First-principles data

| formula | symmetry | system | functional | remark | result |
|---|---|---|---|---|---|
| La₃Ti₂N₆ | - | (101) slab, ~8 Å thick, indexed on the ordered crystal's axes, outermost Ti replaced by Zr | HISS | doubtful: this k-mesh is coarse for a metal | electron work function 4.29 eV |
| orthorhombic HfCoAl₂ | Cmcm | - | MACE-MPA-0 (machine-learned potential) | - | Hill-averaged shear modulus G_H 73.89 GPa; E_Hill 189.4 GPa; VRH Poisson's ratio 0.282; longitudinal sound velocity v_l (polycrystalline) 5.563 km/s; shear sound speed (polycrystalline) 3.067 km/s; Debye temperature Θ_D from the average sound velocity 409.0 K |
| trigonal SrMg₂P₂(11-20) surface | P-3m1 | 12.8 Å thin film | mBEEF | - | electron affinity χ 2.39 eV |
| tetragonal MoPd₁₂Sn₃ | P4/mmm | Pb atom occupying a Sn lattice site (Pb_Sn) (site 1 of 2), sublattice concentration 1/6 | PET-OMat-S (machine-learned potential) | - | substitution energy E_sub 0.96 eV |
| monoclinic Hf₃ZrC₃N | Cm | neutral C monovacancy (V_C) (site 3 of 6), 48-atom supercell | r2SCAN+SOC | - | electronic DOS in a window of about ±0.4 eV centered on the Fermi energy 0.177 states/eV per atom |
| tetragonal Pt₄NiAu | P4/mmm | neutral Ni monovacancy (V_Ni), vs. pure elements, 24 atoms/cell | r²SCAN | doubtful | E_form 1.40 eV |
| A15 V₃Ge | - | Cr atom occupying a Ge lattice site (Cr_Ge), sublattice concentration 1/8 | HSE06 | - | substitution energy E_sub 2.59 eV |
| Sr2CaAu2 | P4/mbm | (100) surface, 12.1 Å film | HSE06 | - | calculated bandgap energy 0.00 eV |
| orthorhombic Li₂RuSnO₆ | Pnn2 | - | optPBE-vdW | doubtful: it includes the strain energy of another functional's geometry | E_f -1.60 eV/atom |
| InGa4P4As | Cm | Sn substituting for Ga (site 3 of 4), 1 in 12 | GGA-PBEsol | - | substitution energy E_sub 1.62 eV |
| tetragonal PdNiGe | P4/nmm | - | r2SCAN+rVV10 | - | electronic DOS in a window of about ±0.4 eV centered on the Fermi energy 0.204 states/eV per atom |
| monoclinic SrCaAu₃Ag | C2 | - | GGA-PBEsol | - | volume per atom 23.3 Å3/atom |
| CaSn2Bi2 | R-3m | (10-11) surface, 11.6 Å film | LDA | - | electron work function 4.45 eV |
| tetragonal CaMgZn₂Al(100) surface | I-4m2 | 8.4 Å thin film | r²SCAN | - | electron work function 3.48 eV |
| orthorhombic Ga₃AlAs₂Sb₂ | Cmm2 | neutral antisite Al on the As sublattice (Al_As), vs. pure elements, 32 atoms/cell | GGA-PBEsol | - | E_form 2.08 eV |
| rhombohedral HgCdSTe | R3m | As atom occupying a S lattice site (As_S), sublattice concentration 1/7 | PET-OMAD-S (machine-learned potential) | - | substitution energy E_sub 0.95 eV |
| cubic HfPdAgAl(110) surface | F-43m | 13.6 Å thin film | rev-vdW-DF2 | - | surface energy 1.61 J/m² |
| tetragonal TaW₆Al | P4/mmm | Zn atom occupying an Al lattice site (Zn_Al), sublattice concentration 1/4 | GGA-PBEsol | - | substitution energy E_sub 0.99 eV |
| orthorhombic LiCNS(010) surface | Pnma | 7.3 Å thin film | HSE06 | - | surface energy 0.04 J/m² |
| tetragonal LaGa₆Al | P4/mmm | Sn atom occupying a Ga lattice site (Sn_Ga) (next to 2 Al and 3 Ga), sublattice concentration 1/24 | GGA-PBEsol | - | substitution energy E_sub 0.49 eV |
| Cs2AgF4 | I4/mmm | (001) surface, 14.4 Å film | r²SCAN | - | electronic DOS in a window of about ±0.2 eV centered on the Fermi energy 0.460 states/eV per atom |
| rhombohedral zinc germanium nitride(11-20) surface | R3m | 4.8 Å thin film | r²SCAN | - | surface energy 1.50 J/m² |
| tetragonal CaCo₂SiP(100) surface | I4mm | 7.6 Å thin film | r2SCAN+rVV10 | - | calculated bandgap energy 0.00 eV |
| tetragonal Mg₄Ag₅Zn(110) surface | P4/mmm | 4.6 Å thin film | GGA-PBEsol | - | surface energy 0.93 J/m² |
| monoclinic Ag₃Te₂ | P2 | Au atom occupying an Ag lattice site (Au_Ag) (10-fold site), sublattice concentration 1/18 | HSE06 | - | substitution energy E_sub 0.16 eV |
| monoclinic BaPt₃ | C2/m | neutral Pt monovacancy (V_Pt) (site 3 of 3), Pt-rich limit, 36-atom supercell | HSE06 | doubtful: it includes the strain energy of another functional's geometry | E_form 1.78 eV |
| trigonal Mg₄Rh₂Ag₃ | P-3m1 | - | GGA-PBEsol | - | K_0 100 GPa |
| orthorhombic Sr₂Cu₂ScAlN₂ | Imma | - | SevenNet-0 (machine-learned potential) | doubtful: it relaxed to a cell whose proportions differ from the given one's by over 8% | E_f -0.53 eV/atom |
| tetragonal RbMgAgTe₂ | I-4m2 | - | SOGGA | doubtful | harmonic mean of the directional hole effective masses 0.962 m0 |
| monoclinic TaMo₂Si₆(100) surface | C2/m | 5.9 Å thin film | r²SCAN | - | ⟨d_NN⟩ 2.427 angstrom; slab thickness between the outermost nuclei 5.514 angstrom; minimum atomic pair distance r_min 2.296 angstrom |
| cubic aluminum antimonide | Pa-3 | Cd atom occupying an Al lattice site (Cd_Al), sublattice concentration 1/16 | PET-OMat-S+D3(BJ) (machine-learned potential) | - | substitution energy E_sub 0.14 eV |
| tetragonal Ag₂HgGeS₄ | I-4 | - | GGA-PBEsol | - | effective mass of electrons 0.06 m0 |